[DFT (PBEsol)] C2S in No. 70: static dielectric constant ε0 = 9.0
[MS2] NaCaP in No. 216: computed Eg (direct) = 2.313 eV
[r2SCAN meta-GGA] Sc2InAlN4 in C2/m, -2.4% uniaxial strain along [100]: length of lattice vector a = 10.06 Å, b = 3.168 Å, c = 5.525 Å, ρ = 5.512 g cm⁻³, average nearest-neighbor distance ⟨dNN⟩ = 2.160 Å, shortest Sc–neighbor distance in the first coordination shell = 2.168 Å
[HSE06 hybrid DFT] ordered CdSe0.5Te0.5 in No. 129: computed VBM–CBM gap = 0.00 eV
[DFT (PBEsol)] IrNi4Zn5 in No. 123: bulk elastic modulus = 183 GPa
[HSE06 hybrid DFT] BaCa2PBi in No. 99: computed Eg (direct) = 1.811 eV
[HSE12s] CaMg in No. 221 (remark: without LO-TO splitting): maximum zone-center phonon frequency (no LO-TO splitting) = 201 cm⁻¹
[SevenNet-0 (machine-learned potential)] ordered Hf0.5Zr0.5N in No. 164: volume per atom = 12.0 Å3/atom
[rev-vdW-DF2] CdO in Fm-3m, +1.6% biaxial strain in the (001) plane: wavenumber of the lowest-lying optical phonon at the Brillouin zone centre (negative if imaginary) = 206.8 cm⁻¹
[r²SCAN+rVV10] ordered Ta0.25Nb0.75P in No. 8: volume per atom = 15.8 Å3/atom
[DFT (PBEsol)] zinc telluride in No. 160 (remark: doubtful): static dielectric constant ε0 = 11.2 [experiment: ZnTe (cubic, F-43m): static permittivity 10.4 (300 K)]
[HSE12s] Ir2CoNiGe8 in No. 139: volume per atom = 15.8 Å3/atom